- SiGe (Cm), -1.5% uniaxial strain along [100]: HSE06@PBE (remark: doubtful: the step to a band edge, which was taken from another method's bands, may not hold here) computed minimum direct band gap 0.905 eV
- B20 CoGe (P213): GGA-PBE (remark: without LO-TO splitting) top zone-centre optical mode 285 cm⁻¹
- ordered Sn0.5GeSi1.5N4 (C2): PET-OMat-S (machine-learned potential) Debye temperature (elastic) 688.4 K
- Mn2Sb2Te5 (P-3m1): PBE+D3(BJ) volume per atom 28 Å³/atom